Compound & Space group & Case & Functional & Remark & Result \\
\hline
α-V$_{2}$O$_{5}$ & - & - & HSE06+D3 & - & mean lattice thermal conductivity with one isotope of each element at 300 K by the Boltzmann equation in HSE06 6.54 W/(m K); rise in the lattice thermal conductivity in HSE06 at 300 K with one isotope of each element 0.15 % \\
ZrSnO$_{3}$ & R$\bar{3}$, rhombohedral & temperature: 300 & HSE06+D3 & - & mean lattice thermal conductivity with one isotope of each element at 300 K by the Boltzmann equation in HSE06 10.99 W/(m K); share of the heat-carrying phonons' scattering that is by four-phonon collisions at 300 K by the Boltzmann equation in HSE06 5.2 %; free path beyond which half of the heat is carried at 300 K by the Boltzmann equation in HSE06 120.0 nm \\
Cu₂ZnB₂O₆ & P2₁/c, no. 14 & - & HSE & without scattering by spins & mean lattice thermal conductivity with one isotope of each element at 300 K by the Boltzmann equation in HSE06 2.44 W/(m K); lattice thermal conductivity in its best direction at 300 K by the Boltzmann equation in HSE06 3.76 W/(m K) \\